{"compound": "Ca3SeC3(11-20) surface", "space_group": "P-6m2", "system": "4.0 Å thick film", "method": "r2SCAN+D3(BJ)-ATM", "ionization energy [eV]": 3.1}
{"compound": "ordered W0.75Mo0.25Se0.75Te1.25", "space_group": "Cm", "system": "niobium replacing tungsten (site 2 of 3), site fraction 1/6", "method": "OFR2", "remark": "doubtful: the moment doesn't fit the electron count, so bands are partly filled on this k-mesh", "calculated maximum gap around the Fermi energy [eV]": 0.536, "calculated highest occupied to lowest unoccupied eigenvalue gap [eV]": 0.000}
{"compound": "scheelite-type BaWO4", "space_group": "I41/a", "method": "DFT (PBEsol)", "calculated maximum gap around the Fermi energy [eV]": 4.610, "calculated highest occupied to lowest unoccupied eigenvalue gap [eV]": 4.610}
{"compound": "6H-SiC", "system": "molybdenum replacing silicon (site 3 of 3), site fraction 1/24", "method": "r2SCAN meta-GGA", "remark": "doubtful", "max. atomic spin moment ms [μB]": 1.116}